First-principles data

Task: estimate the HISS result for the (11-20) surface of LiMnIrO6 [P312] (10.0 Å film).
Answer: calculated band gap 2.1 eV